Calculated properties

compound	space group	method	total magnetic moment per atom [μB/atom]	measured
TaNiCo2Cu2	Imm2	LDA	0.19	-
cubic Co2ScSn	Fm-3m	LDA	0.25	saturation moment per atom 0.255 μB (at 4.2 or 5 K)